Calculated properties

Th2PuN5 (C2/c); r²SCAN; valence-band separation E_v1 − E_v2 within the VBM spin channel 0.10 eV
Rb3MnO3 (P21/c); r²SCAN+U; valence-band separation E_v1 − E_v2 within the VBM spin channel 0.00 eV
RbLiOsBr6 (P312); r²SCAN+rVV10; valence-band separation E_v1 − E_v2 within the VBM spin channel 0.42 eV
C20H30F6FeP (C2/m); r²SCAN+rVV10; valence-band separation E_v1 − E_v2 within the VBM spin channel 0.50 eV; energy spacing ΔE between the α- and β-spin valence-band tops 0.47 eV
PaMoO5 (C2/c); r²SCAN; valence-band separation E_v1 − E_v2 within the VBM spin channel 0.18 eV
Sr2BiAmO6 (P21/c); r²SCAN; valence-band separation E_v1 − E_v2 within the VBM spin channel 0.04 eV
Ta3NbS6 (P6322); r²SCAN; valence-band separation E_v1 − E_v2 within the VBM spin channel 0.13 eV
Na3UF7 (Cm); r²SCAN+U; valence-band separation E_v1 − E_v2 within the VBM spin channel 0.11 eV
Tl3Sc2CrS6 (C2/m); r²SCAN; valence-band separation E_v1 − E_v2 within the VBM spin channel 0.83 eV
CsLaFeS3 (P21/m); r²SCAN+rVV10; valence-band separation E_v1 − E_v2 within the VBM spin channel 0.63 eV
Ra2PmRuO6 (Fm-3m); r²SCAN; valence-band separation E_v1 − E_v2 within the VBM spin channel 0.20 eV
Mg2MnSc2S6 (C2/m); r²SCAN; valence-band separation E_v1 − E_v2 within the VBM spin channel 0.49 eV
Na3ScCr2O6 (C2/m); r²SCAN+U; valence-band separation E_v1 − E_v2 within the VBM spin channel 0.02 eV
Na2MgMnCl6 (R3); r²SCAN+U; valence-band separation E_v1 − E_v2 within the VBM spin channel 0.00 eV
CaV4O10 (Pmm2); r²SCAN+U; valence-band separation E_v1 − E_v2 within the VBM spin channel 0.20 eV
Mn3Cr2Nb(PO4)6 (P1); r²SCAN+U; valence-band separation E_v1 − E_v2 within the VBM spin channel 0.03 eV
CuF3 (R-3c); r²SCAN; valence-band separation E_v1 − E_v2 within the VBM spin channel 0.00 eV
Sr2CoO3Cl (P21/m); r²SCAN+U; valence-band separation E_v1 − E_v2 within the VBM spin channel 0.01 eV
CsCrP2Se2S5 (C2); r²SCAN+rVV10; valence-band separation E_v1 − E_v2 within the VBM spin channel 0.04 eV
CrF5 (Pnma); r²SCAN+U+rVV10; valence-band separation E_v1 − E_v2 within the VBM spin channel 0.00 eV
BaCuAs2O7 (P21/c); r²SCAN; valence-band separation E_v1 − E_v2 within the VBM spin channel 0.00 eV
Zn2MnWN4 (I-42m); r²SCAN; valence-band separation E_v1 − E_v2 within the VBM spin channel 0.96 eV
TlMgUCl6 (P-31c); r²SCAN+U; valence-band separation E_v1 − E_v2 within the VBM spin channel 0.00 eV; energy spacing ΔE between the α- and β-spin valence-band tops 2.40 eV
SrGeRuO6 (P-31c); r²SCAN; valence-band separation E_v1 − E_v2 within the VBM spin channel 0.02 eV